crystal, symmetry, theory, calculated density [g/cm³], avg. NN distance r_NN [Å], cell parameter a [Å], length of lattice vector b [Å], unit-cell parameter c [Å], average nearest-neighbor distance at the 6-coordinate Mg site [Å]
MgAgPO4, Cmcm, PBEsol, 4.858, 1.722, 5.354, 8.685, 6.679, 2.167